First-principles data

## Ga3Co [P42/mnm, #136], at 600 K
r2SCAN meta-GGA results
remark: metallic, and in good metals electrons carry most of the heat; by r2SCAN, their part is 10 W/(m K) at 300 K; the lattice part leaves out scattering by electrons, so may be too high
lattice thermal conductivity κL: 1.2 W/mK
isotopically pure lattice thermal conductivity: 1.2 W/mK
polycrystalline lattice thermal conductivity (100 nm grain size): 1.1 W/mK
thermal diffusivity of the lattice: 0.43 mm²/s
CV: 2.67 MJ/(m³ K)
specific-heat-weighted anharmonic phonon linewidth in percent of frequency: 7.4

## MgCuAs [P4/nmm], at 300 K
r2SCAN meta-GGA results
lattice thermal conductivity κL: 1.6 W/mK
isotopically pure lattice thermal conductivity: 1.7 W/mK
polycrystalline lattice thermal conductivity (100 nm grain size): 1.3 W/mK
thermal diffusivity of the lattice: 0.68 mm²/s
CV: 2.40 MJ/(m³ K)
specific-heat-weighted anharmonic phonon linewidth in percent of frequency: 6.8

## InAgSiSe4 [I-4, #82]
r2SCAN+rVV10 results
Ag-projected mean phonon frequency: 77 cm⁻¹
In-projected mean phonon frequency: 123 cm⁻¹
Si-projected mean phonon frequency: 361 cm⁻¹
Se-projected mean phonon frequency: 148 cm⁻¹

## WAg3O3F3 [R3, #146], valence-band holes
r2SCAN with spin–orbit coupling results
Seebeck coefficient (1e+18 cm⁻³ doping, 600 K): 785 uV/K
Seebeck coefficient (1e+19 cm⁻³ doping, 600 K): 586 uV/K
Seebeck coefficient (1e+20 cm⁻³ doping, 600 K): 388 uV/K
Seebeck coefficient (1e+21 cm⁻³ doping, 600 K): 191 uV/K

## Cd2MgSe3 [Imm2, #44], electrons as charge carriers
HSE06 with spin–orbit coupling results
peak relaxation-time-normalized power factor at 300 K: 1.6 ×10¹⁰ W/(m K² s)
peak relaxation-time-normalized power factor at 600 K: 4.3 ×10¹⁰ W/(m K² s)
peak relaxation-time-normalized power factor at 900 K: 7.8 ×10¹⁰ W/(m K² s)

## anti-K2NiF4-type Sr4Sb2O, electrons as charge carriers
r2SCAN with spin–orbit coupling results
Seebeck coefficient (1e+18 cm⁻³ doping, 600 K): -434 uV/K
Seebeck coefficient (1e+19 cm⁻³ doping, 600 K): -243 uV/K
Seebeck coefficient (1e+20 cm⁻³ doping, 600 K): -93 uV/K

## HfInCuS4 [Imma, #74]
r2SCAN meta-GGA results
root-mean-square displacement of Cu along one axis at 298 K: 0.114 Å
root-mean-square displacement of In along one axis at 298 K: 0.105 Å
root-mean-square displacement of Hf along one axis at 298 K: 0.096 Å
root-mean-square displacement of S along one axis at 298 K: 0.089 Å

## CuGaS2 [Pmn21]
HSE06 with spin–orbit coupling results
Sa (undoped, 600 K): -79 uV/K
Sa (undoped, 900 K): -35 uV/K
thermopower S (undoped, b direction, 600 K): -654 uV/K
thermopower S (undoped, b direction, 900 K): -472 uV/K
Sc (undoped, 600 K): -426 uV/K
Sc (undoped, 900 K): -281 uV/K